PbCdNiO4 [Imma] by HSE06 → calculated lowest direct bandgap 1.23 eV, calculated E$_{g}$ (with SOC) 1.24 eV